{"compound": "wurtzite AlN", "space_group": "P63mc", "system": "Ge on Al's site next to a vacancy of Al, charge -1, spin 1/2, about Cs symmetry, nucleus: N with 4 Al at 1.89 to 1.91 Å, 2.87 Å from the atom with the most spin", "method": "HSE06 hybrid DFT", "¹⁴N Fermi contact hyperfine constant [MHz]": 4.17, "axial part b of the ¹⁴N hyperfine interaction (A∥ = a_iso + 2b) [MHz]": 2.11, "¹⁴N quadrupole coupling constant e²qQ/h [MHz]": 0.10, "local spin population from Voronoi analysis [electrons]": 0.036, "s-projected spin magnetization within the atom's PAW sphere [electrons]": 0.002, "spin-up minus spin-down p occupation in the atom's PAW sphere [electrons]": 0.026}
{"compound": "BN", "space_group": "F-43m, cubic", "system": "H_i-S_N associate, charge +1, spin 1/2, about Cs symmetry, nucleus: N with 4 B at 1.52 to 1.58 Å, 3.92 Å from the atom with the most spin", "method": "PBEsol on HSE06 geometries", "remark": "this charge is never the stable one", "¹⁴N Fermi contact hyperfine constant [MHz]": 9.74, "axial part b of the ¹⁴N hyperfine interaction (A∥ = a_iso + 2b) [MHz]": 0.67, "¹⁴N quadrupole coupling constant e²qQ/h [MHz]": -0.50, "local spin population from Voronoi analysis [electrons]": 0.014}
{"compound": "GaN", "system": "Au_i defect, charge 0, spin 1/2, about C1 symmetry, nucleus: N with 3 Ga at 1.92 to 1.95 Å and 1 Au at 2.04 Å, 2.7 Å from the atom with the most spin", "method": "PBEsol on HSE06 geometries", "¹⁴N Fermi contact hyperfine constant [MHz]": 29.1, "axial part b of the ¹⁴N hyperfine interaction (A∥ = a_iso + 2b) [MHz]": 5.19, "¹⁴N quadrupole coupling constant e²qQ/h [MHz]": 1.40, "local spin population from Voronoi analysis [electrons]": 0.106}